Computed values

At the HSE06 ΔSCF on r2SCAN geometries level, N on O's site next to a vacancy of O in rutile SnO2 in P42/mnm (charge +1, atom: Sn with 1 N at 1.99 Å and 4 O at 1.99 to 2.07 Å, 2.0 Å from the defect) (remark: such values missed their lab check, which had only other elements) shows a Sn 3d core-level binding energy shift from the defect-free crystal of 0.33 eV.